| compound | symmetry | functional | hole effective mass in the heaviest direction [mₑ] | splitting between the top two valence bands at the VBM [eV] | smallest energy separation to the next band among states near the valence band maximum [eV] | absolute VBM offset between spin channels [eV] |
|---|---|---|---|---|---|---|
| monoclinic Ga2S3 | Cc, monoclinic | DFT (r2SCAN) | 7.97 | 0.55 | 0.50 | 0.00 |